{"formula": "La3NPBi", "sg": "P21/m", "case": "(010) surface, 8.6 Å film", "xc": "WC", "ionization potential [eV]": 2.7}
{"formula": "Nb₂Ti₃C₄ (001)", "sg": "C2/m, #12", "case": "film thickness 6.5 Å", "xc": "DFT-HSE06", "N(E) within ~0.2 eV of E_F [states/eV per atom]": 0.571}